Computed values

Q: What does evGW0@r2SCAN give for BaPbAg<sub>2</sub>Te<sub>2</sub>F<sub>2</sub> (P4mm)?
A: The calculated energy gap is 1.69 eV.